crystal  symmetry  system  experiment  method  remark  result
WTiV$_2$O$_8$ (tungsten titanium vanadium oxide)  Cmmm  Fe$_\text{V}$, 1 in every 4 substituted  -  optB86b-vdW  -  electronic density of states near the Fermi level (within about 0.4 eV) 0.545 states/eV per atom; electron spin polarization in an energy window around E$_F$ 29.59 %; total spin moment per cell 9.613 μB; maximum atom-resolved spin moment 3.620 μB
Ti$_3$Co$_5$B$_2$ (titanium cobalt boride)  P4/mbm  neutral C$_\text{i}$, 40-atom cell, chemical potentials of the pure elements  -  PBEsol  doubtful  E$_f$ 1.04 eV
Fr$_2$RbNbTe$_4$ (francium rubidium niobium telluride)  I$\bar{4}$2m  (100) face, film 13.8 angstroms in thickness  -  HSE06  doubtful: the cells may differ in a second way, such as a distortion that only some of them made, so their differences needn't come from the stated change  mean nearest-neighbor separation 3.045 Å; film thickness (nucleus to nucleus) 12.24 Å
AgLiSb$_2$O$_4$  Pm  -  -  MN15  -  theoretical E$_g$ 4.77 eV
L12 Pt$_3$Mg  -  neutral V$_\text{Pt}$, Pt-rich limit, 32-atom supercell  -  PBEsol  -  E$_f$ 2.01 eV
CoNiZnGe (cobalt nickel zinc germanide)  F$\bar{4}$3m  neutral Ge$_\text{Co}$, 32-atom cell, chemical potentials of the pure elements  -  r2SCAN  -  E$_f$ 2.65 eV
YTiPt  P-62m  -  -  r2SCAN+D3(BJ)  -  ΔH$_f$ -0.87 eV per atom
CdTe  Pmmn  Mg substituting for Cd (site 2 of 2), 1 in 12  undoped CdTe (β, F-43m): band gap 1.44 eV (300 K)  PBEsol0  -  theoretical maximum bandgap in the neighbourhood of the Fermi energy 2.163 eV; theoretical highest occupied to lowest unoccupied eigenvalue gap 2.163 eV
α-Ga2O3  R-3c  (0001) surface, 4.5 Å film  -  HSE06@PBE  -  ionization energy 7.33 eV
Au$_4$In$_2$SnSb (gold indium tin antimonide)  I4/mmm  Ga$_\text{Sn}$, 1 in every 4 substituted  -  r2SCAN  -  a 5.637 Å; unit-cell parameter c 11.44 Å; mean distance between the dopant and its 6 nearest neighbours 2.702 Å; relative change in volume per atom -1.139 %
LaRhSi$_2$ (lanthanum rhodium silicide)  P2$_1$/m  (100) face, film 8.8 angstroms in thickness  -  r2SCAN  -  electronic density of states near the Fermi level (within about 0.2 eV) 0.438 states/eV per atom
intermetallic CrCu$_7$  Fm$\bar{3}$m  neutral Cu$_\text{Cr}$, Cu-rich limit, 32-atom supercell  -  optPBE-vdW  -  E$_f$ -0.02 eV